Simulation summary

Within GGA-PBEsol, orthorhombic SbCoO₂S (No. 25) (remark: not the ground state) is found to have a magnetic moment of 0.47 μ_B/atom.
O3-type NaVS₂ was studied in revPBE (remark: not the ground state), where its magnetic moment equals 0.50 μ_B/atom.
Within r²SCAN, cubic TiTa₂ (No. 227) (at the lattice parameters of HfTa₂) is found to have a magnetic moment of 0.47 μ_B/atom.
rhombohedral CaZnFe₄O₈ (No. 160) was studied in GGA-PBEsol, where its magnetic moment equals 0.57 μ_B/atom.
tetragonal FeMn₂CSn (No. 123) (at p = 8 GPa) was studied in GGA-PBEsol, where its magnetic moment equals 0.55 μ_B/atom.
Within GGA-PBEsol, a 2D sheet of VZrS₄ is found to have a magnetic moment of 0.16 μ_B/atom.
Within r²SCAN, Li8Cu3Cr2O10 (P1) is found to have a magnetic moment of 0.04 μ_B/atom.
Within GGA-PBE, TiVO4 (P21/m) (-1.5% biaxial strain in the (100) plane) is found to have a magnetic moment of 0.17 μ_B/atom.